Computed values

At the r2SCAN+rVV10//rev-vdW-DF2 level, the reaction AlH3(N(CH3)3)* → AlH3* + N(CH3)3* on Al-terminated θ-CuAl2(001) precovered with 2.2 acac per nm² (1.83 nm² cell, acac: acetylacetonate) (remark: the same calculation in rev-vdW-DF2 missed its lab check on clean surfaces' barriers; the layer has a lower arrangement that the search missed; the surface itself rearranges; the layer rearranges into a higher form than its reference, and a lower one may exist; only an estimate, as no saddle converged) shows a transition-state energy relative to the gas-phase reactant of -0.36 eV.
According to RPBE//rev-vdW-DF2, the reaction Ir(EtCp)(cod)* → Ir(cyclo[C(CHCH3)CHCHCHCH])(cod)* + H* on Ir(111) precovered with 5.0 O per nm² (1.61 nm² cell, cod: 1,5-cyclooctadiene) (remark: any barrier to entering the layer is left out) has a transition-state energy relative to the gas-phase reactant of 1.52 eV.